Computed values

At the r2SCAN level, Hf4Nb3 (I4/mmm) shows a lowest optical phonon at the zone centre (negative if imaginary) of 45.72 cm⁻¹.
According to r2SCAN, Na2AuBr (Fm-3m) has a lowest optical phonon at the zone centre (negative if imaginary) of 63.71 cm⁻¹.
At the r2SCAN level, MgCdSTe (R3m) shows a lowest optical phonon at the zone centre (negative if imaginary) of 53.42 cm⁻¹, a mean lattice thermal conductivity at 300 K of 7.194 W/(m K), a lattice thermal conductivity across the c axis at 300 K of 8.255 W/(m K) and a mean lattice thermal conductivity at 300 K with a single isotope of each element of 7.428 W/(m K).
At the SevenNet-0 (machine-learned potential) level, PbRuTeO6 (P312) ((0001)-plane biaxial strain: -2%) shows a lowest optical phonon at the zone centre (negative if imaginary) of 71.14 cm⁻¹.
At the PBEsol level, Na2Sc2S3Te (C2) shows a lowest optical phonon at the zone centre (negative if imaginary) of 65.54 cm⁻¹, a mean electronic relative permittivity of 5.437 and a long-wavelength refractive index (mean over directions) of 2.332.
At the r2SCAN level, ZnCd3STe3 (R3m) shows a lowest optical phonon at the zone centre (negative if imaginary) of 25.00 cm⁻¹.
According to r2SCAN, MgZn3S3Te (Pmn2_1) has a lowest optical phonon at the zone centre (negative if imaginary) of 55.97 cm⁻¹.
According to CHGNet 0.3.0 (machine-learned potential), tetragonal Mn3Ge (remark: not the ground state) has a lowest optical phonon at the zone centre (negative if imaginary) of 71.67 cm⁻¹.
According to r2SCAN+rVV10, SnSe (Fmm2) (P = 4 GPa) has a lowest optical phonon at the zone centre (negative if imaginary) of 41.57 cm⁻¹.
At the HSE06+D3(BJ) level, InGaS2Se (Cmc2_1) ([010] axis strained uniaxially by -1.5%) shows a lowest optical phonon at the zone centre (negative if imaginary) of 43.52 cm⁻¹.
At the PBEsol level, Zr2Cu2Si2AsP (P4mm) shows a lowest optical phonon at the zone centre (negative if imaginary) of 106.2 cm⁻¹, a resistivity from phonons at 300 K (in the basal plane) of 13.60 μΩ cm, a resistivity from phonons at 300 K (along c) of 36.08 μΩ cm, an electron-phonon coupling constant λ of 0.163 and an electrons' mean free path at 300 K of 19.20 nm.
According to CHGNet 0.3.0+D3(BJ) (machine-learned potential), Sc3Al2N5 (R-3m) (+3% biaxial strain in the (0001) plane, other dimensions held) has a lowest optical phonon at the zone centre (negative if imaginary) of -46.83 cm⁻¹.
At the PBEsol level, Ti5Cu (P4/mmm) shows a lowest optical phonon at the zone centre (negative if imaginary) of 99.45 cm⁻¹, a resistivity from phonons at 300 K (in the basal plane) of 63.38 μΩ cm, a resistivity from phonons at 300 K (along c) of 96.12 μΩ cm, an electron-phonon coupling constant λ of 0.839 and an electrons' mean free path at 300 K of 1.826 nm.
According to r2SCAN, MnFeZn4 (P4/mmm) (ε = +1.6% along [100], all other strain components zero) has a lowest optical phonon at the zone centre (negative if imaginary) of 83.74 cm⁻¹.
According to PBEsol, AgTaCl6 (R-3) ((0001)-plane biaxial strain: -0.75%) has a lowest optical phonon at the zone centre (negative if imaginary) of 48.70 cm⁻¹.
At the r2SCAN+D3(BJ) level, tetragonal scheelite BiVO4 ([001] axis strained uniaxially by -1%) shows a lowest optical phonon at the zone centre (negative if imaginary) of 66.67 cm⁻¹, a mean electronic relative permittivity of 6.542, a long-wavelength refractive index (mean over directions) of 2.558 and a birefringence (extraordinary less ordinary index) of -0.200. In the lab, unstrained BiVO4 (phase not stated) shows a refractive index of 2.45 (at 670 nm, mean index).
At the PBEsol level, La2Rh4ZnGe3 (P-4m2) shows a lowest optical phonon at the zone centre (negative if imaginary) of 64.14 cm⁻¹.
At the PBEsol level, LaLuP2 (P4/mmm) shows a lowest optical phonon at the zone centre (negative if imaginary) of 85.21 cm⁻¹.
According to rVV10, InSnO3 (P-31m) has a lowest optical phonon at the zone centre (negative if imaginary) of 90.54 cm⁻¹.
At the r2SCAN level, Cd2Hg2SeS3 (C2) shows a lowest optical phonon at the zone centre (negative if imaginary) of 26.25 cm⁻¹.
At the r2SCAN level, BaAu2SiSe4 (I222) shows a lowest optical phonon at the zone centre (negative if imaginary) of 28.22 cm⁻¹, a mean lattice thermal conductivity at 300 K of 0.856 W/(m K) and a mean lattice thermal conductivity at 300 K with a single isotope of each element of 0.867 W/(m K).
At the r2SCAN level, HgMg3Se3Te (P3m1) shows a lowest optical phonon at the zone centre (negative if imaginary) of 23.93 cm⁻¹.
According to HSE06, In2Al2PAs3 (P3m1) has a lowest optical phonon at the zone centre (negative if imaginary) of 43.93 cm⁻¹.
According to PET-OMAD-S (machine-learned potential), Al2GaB2P5 (Cm) ([010] axis strained uniaxially by +1.5%) has a lowest optical phonon at the zone centre (negative if imaginary) of 99.92 cm⁻¹.